gaseous ZrOF, name: fluorooxozirconium | binary-encounter-Bethe (BEB) theory on G0W0 levels//ωB97X-D3(BJ) (remark: not checked against measurements) | electron-impact TICS at 8 eV 0.150 Å² | electron-impact TICS at 10 eV 0.558 Å² | electron-impact TICS at 12 eV 0.962 Å² | electron-impact TICS at 15 eV 1.93 Å² | electron-impact TICS at 20 eV 3.57 Å² | electron-impact TICS at 30 eV 5.58 Å²
monoclinic HfO₂ (space group P2₁/c), Ir_Hf, charge -2, spin 1/2, about C1 symmetry, nucleus: Hf with 7 O at 2.04 to 2.30 Å, 3.59 Å from the atom with the most spin | PBEsol on HSE06 geometries (remark: this charge is never the stable one) | Voronoi spin population of the atom 0.009 electrons
clean cobalt (0001) surface, reaction Cl* + H* → HCl (ligand's removal by adsorbed hydrogen; following HCl → Cl* + H*), slab model with a 0.84 nm² lateral cell | r2SCAN+rVV10 | ZPE correction to the barrier -0.03 eV | ΔZPE of reaction (to separated products) -0.03 eV
Si(100)-(2×1), with one Cl on each dimer atom, one impact of a neutral 25 eV Ne atom, incident along the normal, aimed at a point 0.1 Å from the highest Si atom, on a line that passes 0.75 Å from Cl 1.9 Å above the top and 0.10 Å from Si at the top, slab at 0 K, at the moment of the greatest force on the projectile | DFT-r2SCAN (remark: not checked against measurements; one trajectory, not a mean) | system potential energy measured from that of the unperturbed target and the free projectile 12.24 eV
bare α-Al2O3(0001), reaction Ti(OiPr)4 → Ti(OiPr)3* + OiPr* (dissociative adsorption), simulation box cross-sectional area: 1.37 nm2 | RPBE//r2SCAN+rVV10 (remark: not checked against measurements) | reactant adsorption energy (negative if bound) -1.93 eV | E(product) − E(separated reactants) -2.33 eV | ΔE_rxn relative to the separated reactants, best site found -2.45 eV
the gas-phase ligand exchange CrO2Cl2 + Al(N(CH3)2)3 → CrO2(N(CH3)2)Cl + Al(N(CH3)2)2Cl | PBE0-D3(BJ)//ωB97X-D3(BJ) (remark: not checked against measurements) | enthalpy of reaction at 298 K -110.8 kJ mol⁻¹
the aqueous conversion of [TiCl(OH)(H2O)4]⁺ (octahedral, doublet) to [TiCl(OH)(H2O)3]⁺ (trigonal bipyramidal, doublet), balanced by liquid water | PBE0-D3(BJ)/SMD//B3LYP-D4 with no outer waters (remark: not checked against measurements) | standard Gibbs energy change at 25 °C 16.3 kJ mol⁻¹
GaP (space group F-43m), PKA on the Ga sublattice, 144-atom simulation box at 0 K, individual trajectory at recoil energy 13.1 eV, 4 bonded P neighbours, impulse along [0.27 -0.77 1] at 48° to the direction towards one of them, Ga atom 3.8 Å forward along the recoil axis and 0.9 Å off it | r2SCAN molecular dynamics | distance between the recoiling atom and its original site 6.77 fs into the recoil 0.40 Å | distance between the recoiling atom and its original site 8.69 fs into the recoil 0.52 Å | distance between the recoiling atom and its original site 12.65 fs into the recoil 0.74 Å | distance between the recoiling atom and its original site 18.93 fs into the recoil 1.07 Å | distance between the recoiling atom and its original site 25.66 fs into the recoil 1.40 Å | distance between the recoiling atom and its original site 40.69 fs into the recoil 2.05 Å
Si DB (back bonds: 2 Ge, 1 O) near the HfO₂/SiO₂/Si₀.₇₅Ge₀.₂₅(001) interface (Si₀.₇₅Ge₀.₂₅ pseudomorphic to Si), 0.4 Å into the Si0.75Ge0.25 from interface 4, the lower (001) face of Si0.75Ge0.25 against SiO2, total charge 0, reaction: Si-H + H2S → Si-SH + H2 | DFT-HSE06 (remark: one path at one site in one model; more than one step, with one saddle converged; not checked against measurements) | forward activation energy 1.62 eV
Pd in place of one Si atom 5.1 Å below the Si-terminated PtSi(011) surface, axes b < a < c | r2SCAN+rVV10 on rescaled rev-vdW-DF2 geometries (remark: the same calculation in rev-vdW-DF2 missed its lab check on pure metals) | substitutional formation energy E_form (Pd supplied by solid palladium, Si removed to solid silicon) 0.96 eV
RhCl(CO)₂* → Rh(CO)₂* + Cl* on Al/Rh-terminated RhAl(110) with 5.9 preadsorbed CH₃ per nm², slab area 1.01 × 10⁻¹⁴ cm² per cell | RPBE//rev-vdW-DF2 (remark: it may split as it lands; no saddle, as the path falls straight to the products) | energy of the highest point on the proposed path relative to the adsorbed reactant 0.00 eV
amorphous In-Ga-Zn oxide (In:Ga:Zn = 2:1:2), O atom (bonded to 2 In, 1 Ga and 1 Zn; 2.69 Å from the defect) at an O vacancy (charge +2; the missing O was bonded to 2 In, 1 Ga and 1 Zn; nearest metals Zn at 2.0 Å, Ga at 2.5 Å, In at 2.6 Å, In at 2.7 Å and Ga at 2.8 Å) | DFT-r2SCAN (remark: such values missed their lab check; a learned potential made the glass) | C_Q(¹⁷O) -2.97 MHz | quadrupolar asymmetry 0.65
interstitial H in amorphous In-Si-Zn oxide (In:Si:Zn = 3:1:2), 145-atom sample no. 6 | r2SCAN + transition-state theory (remark: a learned potential made the glass; not checked against measurements) | hydrogen/deuterium diffusion coefficient ratio, DH/DD, at 100 °C 3.1 | hydrogen/deuterium diffusion coefficient ratio, DH/DD, at 200 °C 2.5 | hydrogen/deuterium diffusion coefficient ratio, DH/DD, at 300 °C 2.1 | hydrogen/deuterium diffusion coefficient ratio, DH/DD, at 400 °C 1.9
3C-SiC (F-43m) with Pb on 6.25% of the C sites (3.0×10²¹ cm⁻³), periodic array of neutral dopants, at the undoped r2SCAN lattice, no spin-orbit coupling | HSE06 on r2SCAN geometries (remark: not checked against measurements; the doped cell is a semimetal) | conduction electron group velocity as a fraction of the undoped band's at the filling level for one electron per dopant atom, corrected for folding by the dopant superlattice 1.04 | retained spectral weight (unfolded conduction band, at the level for 1 electron/dopant) 73 % | Pb-projected weight of the conduction band at the EF expected for one electron per dopant 10 % | contribution of the replaced host atom to the conduction band before doping, at the Fermi level for one electron per dopant 1.5 %
Br-precovered (8.8 atoms/nm²), Si-terminated C54-TiSi₂(111) with adsorbed SiH₃Cl, slab area 1.36 × 10⁻¹⁴ cm² per cell | rev-vdW-DF2 (remark: this method missed its lab check on clean surfaces; the surface itself rearranges; the layer rearranges into a lower form than its reference; the search may have missed a lower arrangement of the layer; may include a further rebuilding of the surface; the layer is metastable) | adsorbate binding energy (negative = attractive) -0.31 eV
gaseous SiMe(OMe)3, name: trimethoxy(methyl)silane | G0W0@ωB97X-D3(BJ)//ωB97X-D3(BJ) | BE of occupied level 1 (levels counted from the highest, degeneracies grouped) 10.7 eV | BE of occupied level 2 (levels counted from the highest, degeneracies grouped) 10.9 eV | BE of occupied level 3 (levels counted from the highest, degeneracies grouped) 11.5 eV | BE of occupied level 4 (levels counted from the highest, degeneracies grouped) 11.7 eV | BE of occupied level 5 (levels counted from the highest, degeneracies grouped) 12.3 eV | BE of occupied level 6 (levels counted from the highest, degeneracies grouped) 13.0 eV
added Ni atom in hydrogenated amorphous silicon carbide with 42% H (SiC:H), EF at midgap | HSE06 on r2SCAN geometries (remark: not checked against measurements; the glass is a bond-switching model) | equilibrium charge state 0.00 e
near-interface oxygen vacancy in a-La₂O₃/a-HfO₂, within a-La₂O₃, 3.5 Å beyond interface 1, first shell of 4 La | HISS (remark: one site in one model; the glass itself may hold the carrier; includes a wider rearrangement of the stack; not converged with the cell's size; the same calculation in HSE06 missed its lab check) | E(0/-2) − EV, with EV of amorphous La₂O₃ 5.02 eV
gas-phase ligand exchange Ti(N(CH3)2)2Cl2 + AlH3 → TiH(N(CH3)2)2Cl + AlH2Cl | collision-limit rate theory on ωB97M-V//ωB97X-D3(BJ) (remark: not checked against measurements; no saddle was found, and the real rate may be far lower; one step's saddle wasn't found in DFT; the pair may be trapped as a complex) | log10 of an upper limit on the rate constant (cm³ molecule⁻¹ s⁻¹) at 100 °C in the high-pressure limit -11.9 | log10 of an upper limit on the rate constant (cm³ molecule⁻¹ s⁻¹) at 200 °C in the high-pressure limit -11.1 | log10 of an upper limit on the rate constant (cm³ molecule⁻¹ s⁻¹) at 300 °C in the high-pressure limit -10.6 | log10 of an upper limit on the rate constant (cm³ molecule⁻¹ s⁻¹) at 400 °C in the high-pressure limit -10.3
gaseous B(SH)2, name: bis(sulfanyl)boron | binary-encounter-Bethe (BEB) theory on G0W0 levels//ωB97X-D3(BJ) (remark: not checked against measurements) | electron energy E_max at peak ionization cross section 61 eV
amorphous oxide of In and Ga in the atomic ratio 1:2, O atom (bonded to 3 Ga at 1.88 to 1.92 Å), defect-free quenched configuration #5 | r2SCAN with semicore states (remark: such values missed their lab check; a learned potential made the glass) | C_Q(¹⁷O) 7.17 MHz
gas-phase protolysis Pt(CH3)2(cod) + HN(CH3)2 → Pt(N(CH3)2)(CH3)(cod) + CH4, cod: 1,5-cyclooctadiene | transition-state theory with Eckart tunneling on ωB97M-V//ωB97X-D3(BJ) (remark: this method missed its lab check on rates) | log10(k∞/cm³ molecule⁻¹ s⁻¹) at 100 °C -37.1 | log10(k∞/cm³ molecule⁻¹ s⁻¹) at 200 °C -32.8 | log10(k∞/cm³ molecule⁻¹ s⁻¹) at 300 °C -29.9 | log10(k∞/cm³ molecule⁻¹ s⁻¹) at 400 °C -27.7
N DB with two Al back bonds and one Ga back bond near the SiO₂/Al₀.₂₅Ga₀.₇₅N interfaces on the polar faces, 0.8 Å into the Al0.25Ga0.75N from interface 2, the N face, (000-1), of Al0.25Ga0.75N against SiO2, total charge 0, reaction: N-H + H′2 → N-H′ + HH′ | r2SCAN + transition-state theory with a kT/h prefactor (remark: one path at one site in one model; not checked against measurements) | log10(kf/s⁻¹) with zero-point energy correction at 125 °C -5.5 | log10(kf/s⁻¹) with zero-point energy correction at 400 °C 2.3 | log10 of the ZPE-corrected reverse rate constant in s⁻¹ at 125 °C -5.5 | log10 of the ZPE-corrected reverse rate constant in s⁻¹ at 400 °C 2.3
Sn on Ga's site with added H near the interface of amorphous Al2O3 on β-Ga2O3(-201), 0.5 Å into the β-Ga2O3 from interface 1 | DFT-r2SCAN (remark: one site in one model; includes a wider rearrangement of the stack; not checked against measurements) | binding energy (positive if bound) relative to a free H atom (Fermi level at the CBM of β-Ga2O3) 2.65 eV